First-principles data

- cobalt metal in Fm3̄m, A-type step on the (111) surface, vicinal (112), 5.7 Å terraces, step height 1 ML, no reconstruction, Co site with CN = 7 for r_cut = 2.94 Å: PBEsol outward displacement from the bulk position normal to the vicinal surface -0.10 angstrom, average bond length change relative to bulk -1.9 %, occupied d-band center relative to the Fermi level -2.02 eV, site-resolved magnetic moment 1.82 μB
- wolfram in Im3̄m, step edge parallel to [1̄11] between (211) terraces, vicinal (312), 6.7 Å terraces, step height 1 ML, no reconstruction, W site with CN = 12 for r_cut = 3.28 Å: PBEsol outward displacement from the bulk position normal to the vicinal surface 0.05 angstrom, average bond length change relative to bulk -0.5 %, occupied d-band center relative to the Fermi level -2.64 eV